formula, space group, theory, result
Ba2ZnZrS5, Cmc21, r²SCAN+rVV10, energy spacing of the two uppermost valence bands 0.00 eV
RbCdHfF7, No. 63, r2SCAN, avg. Bader charge (Rb) 0.93 e; avg. Bader charge (Cd) 1.55 e; avg. Bader charge (Hf) 2.92 e; avg. Bader charge (F) -0.77 e
YPt2In2, No. 164, r2SCAN, spectral width of the indefinite-permittivity range 0.00 eV; average interband ε₂ between 800 and 2500 nm 15
MnCl2·H2O, Pnma, HSE06, computed smallest direct gap 4.91 eV
Ba5AlMo2O11, No. 62, r²SCAN+U, mean atomic volume 16 Å³ per atom
Sr2YAlTe5, Cmc21, r²SCAN+rVV10, shear modulus G 19.4 GPa; E-modulus 49.3 GPa; Poisson ratio (ν) 0.27; density 5.18 g cm⁻³; K 34.9 GPa; AU 0.66
BaIrIn6, No. 123, r2SCAN, reflectance (λ = 450 nm) 60 %; reflectance (λ = 550 nm) 55 %; reflectance (λ = 633 nm) 54 %; reflectance (λ = 650 nm) 53 %
YIrAl4Ge2, R-3m, r2SCAN, "L* 80; CIE a* -2; CIELAB b* (+ yellow, − blue) 6; metric chroma C*ab 6"
ErOs2Si2, No. 139, r2SCAN, "abs. cross section per particle volume (small sphere in water, 400–700 nm) 19 μm²/μm³; abs. cross section per particle volume (small sphere in water, 700–1350 nm) 8.1 μm²/μm³"
BaSrNbWO6, F-43m, r²SCAN+U, density 7.32 g cm⁻³
La2Bi4O9, No. 165, r2SCAN, electron density-of-states effective mass 1.8 m0; Nc at 300 K 6e+19 per cm³; spacing of the two lowest CBs 0.26 eV; effective mass (holes) 0.94 m0; mh* (DOS) 1.0 m0; valence band effective density of states Nv at 300 K 2.6e+19 per cm³
La2Au4ZnGa3, No. 115, r2SCAN, 3d-projected electron count per Zn site in the occupied bands 10; occupied Zn 3d band centre relative to EF -7.44 eV; 4s-projected electron count per Ga site in the occupied bands 1.3; occupied Ga 4s band centre relative to EF -6.58 eV; 4p-projected electron count per Ga site in the occupied bands 2.5; occupied Ga 4p band centre relative to EF -2.92 eV